Computed values

crystal; case; functional; remark; soft-mode wavenumber along a [1/cm]; soft-mode wavenumber along b [1/cm]; soft phonon frequency for polarization along c [1/cm]; ratio of the soft-mode dielectric strength to the ionic permittivity along a; ratio of the soft-mode dielectric strength to the ionic permittivity along b; Δε_soft/ε_ion along c
TiO2 (structure type: anatase); (100) film at +3% biaxial strain, space group Imma, the ideal anatase cell's axes; DFT-LDA; "the same calculation in r2SCAN+rVV10 missed its lab check; r2SCAN+rVV10 missed a lab check of how strain shifts anatase's soft mode"; 290; 166; 327; 0.60; 0.94; 0.98